compound & symmetry & case & functional & remark & result \\
\hline
SrHfB2O6 & R-3 & at 600 K & r2SCAN meta-GGA & - & force from third-order IFCs as % of that from second-order IFCs at classical thermal displacements 19; percent of heat-carrying phonon scattering due to four-phonon processes 15; wave-like tunneling share of κL in percent 16 \\
Mg2BO3F & Pnma & - & r2SCAN meta-GGA & - & temperature coefficient of the band gap at 300 K -1.10 meV/K; zero-point renormalization of the band gap -1116 meV; band-gap renormalisation ΔEg at T = 300 K -1284 meV; Eg(300 K) − Eg(0 K) -168 meV; average high-frequency dielectric constant ε∞ 2.50 \\
ordered ZnTe0.5S0.5 & P-4m2 & - & r2SCAN meta-GGA & signs depend on the cell's orientation & second-order nonlinear coefficient d31 23.1 pm/V \\
silver copper aluminum selenide (AgCuAl2Se4) & I-42m & holes & HSE06 with spin–orbit coupling & - & absolute Seebeck coefficient S(T = 600 K) at doping level N = 1e+18 cm⁻³ 642 uV/K; absolute Seebeck coefficient S(T = 600 K) at doping level N = 1e+19 cm⁻³ 446 uV/K; absolute Seebeck coefficient S(T = 600 K) at doping level N = 1e+20 cm⁻³ 262 uV/K; absolute Seebeck coefficient S(T = 600 K) at doping level N = 1e+21 cm⁻³ 124 uV/K \\
BaTaSbO6 & P-31c & at 600 K & r2SCAN meta-GGA & - & lattice thermal conductivity κL in the a direction 2.7 W/mK; lattice thermal conductivity along the b axis 2.7 W/mK; phonon thermal conductivity parallel to c 1.3 W/mK \\
C10H12CdN4O4 & P-1 & holes & HSE06 with spin–orbit coupling & The holes are so heavy that they may hop rather than move in bands, which the calculation assumes & peak thermoelectric power factor per relaxation time at 300 K 1.2 ×10¹⁰ W/(m K² s); peak thermoelectric power factor per relaxation time at 600 K 0.67 ×10¹⁰ W/(m K² s); peak thermoelectric power factor per relaxation time at 900 K 0.48 ×10¹⁰ W/(m K² s) \\
AlCuTeS & Cc & electrons & HSE06 with spin–orbit coupling & - & absolute Seebeck coefficient S(T = 300 K) at doping level N = 1e+18 cm⁻³ -427 uV/K; absolute Seebeck coefficient S(T = 300 K) at doping level N = 1e+19 cm⁻³ -259 uV/K; absolute Seebeck coefficient S(T = 300 K) at doping level N = 1e+20 cm⁻³ -122 uV/K; absolute Seebeck coefficient S(T = 300 K) at doping level N = 1e+21 cm⁻³ -34 uV/K \\
double perovskite NbLuCa2O6 & - & at 300 K & r2SCAN meta-GGA & - & κph 3.1 W/mK; lattice thermal conductivity κ_pure of isotopically pure material 3.1 W/mK; lattice thermal conductivity at a grain size of 100 nm 2.4 W/mK; lattice component of thermal diffusivity 1.2 mm²/s; CV 2.60 MJ/(m³ K); heat-capacity-weighted anharmonic linewidth-to-frequency ratio in percent 3.0 \\
ZnTeO4 & Pnc2 & - & r2SCAN meta-GGA & - & powder SHG coefficient 6.06 pm/V; max. d_SHG (all polarizations parallel) 7.20 pm/V; Miller's rule coefficient Δ 0.139 pm/V \\
Lu4Zr3O12 & P-1 & electrons & HSE06 with spin–orbit coupling & - & absolute Seebeck coefficient S(T = 300 K) at doping level N = 1e+18 cm⁻³ -587 uV/K; absolute Seebeck coefficient S(T = 300 K) at doping level N = 1e+19 cm⁻³ -390 uV/K; absolute Seebeck coefficient S(T = 300 K) at doping level N = 1e+20 cm⁻³ -202 uV/K; absolute Seebeck coefficient S(T = 300 K) at doping level N = 1e+21 cm⁻³ -70 uV/K \\
CoPSe & P21/c & - & r2SCAN with spin–orbit coupling & The undoped crystal's own electrons and holes change the coefficient by 10 μV/K or more up to 10¹⁹ per cm³ at 600 K and up to 10²⁰ at 900 K, and the second set's often at heavier doping and lower temperature too. Those values hang on the gap, and on giving electrons and holes the same relaxation time. r2SCAN usually makes a gap too narrow. HSE06 gives these bands a gap of 0.92 eV & Seebeck coefficient α without doping (third most conductive axis, T = 300 K) 27 uV/K; Seebeck coefficient α without doping (third most conductive axis, T = 600 K) -10 uV/K; Seebeck coefficient α without doping (third most conductive axis, T = 900 K) -16 uV/K \\
silver zirconium fluoride (Ag6ZrF12) & R-3 & - & r2SCAN meta-GGA & - & vibrational contribution to the free energy at 50 K 32 meV atom⁻¹; vibrational contribution to the free energy at 100 K 27 meV atom⁻¹; vibrational contribution to the free energy at 200 K 4 meV atom⁻¹; vibrational contribution to the free energy at 298 K -28 meV atom⁻¹; vibrational contribution to the free energy at 600 K -171 meV atom⁻¹; vibrational contribution to the free energy at 1000 K -419 meV atom⁻¹ \\
barium magnesium rhodium oxide (Ba3MgRhO6) & R-3c & - & r2SCAN meta-GGA & may be too low, without LO-TO splitting & high-frequency edge of the phonon DOS 600 cm⁻¹ \\
BaSc2F8 & C2 & - & r2SCAN meta-GGA & without LO-TO splitting & highest phonon wavenumber at q = 0 (without LO–TO splitting) 568 cm⁻¹ \\
LaBa2SbO6 & C2/m & holes & HSE06 with spin–orbit coupling & The holes are so heavy that they may hop rather than move in bands, which the calculation assumes & absolute Seebeck coefficient S(T = 300 K) at doping level N = 1e+18 cm⁻³ 802 uV/K; absolute Seebeck coefficient S(T = 300 K) at doping level N = 1e+19 cm⁻³ 603 uV/K; absolute Seebeck coefficient S(T = 300 K) at doping level N = 1e+20 cm⁻³ 405 uV/K; absolute Seebeck coefficient S(T = 300 K) at doping level N = 1e+21 cm⁻³ 204 uV/K \\
La5B4N9 & Pbcm & - & r2SCAN with spin–orbit coupling & - & Seebeck coefficient at zero doping and 900 K with 1/τ(E) ∝ DOS(E) -477 uV/K \\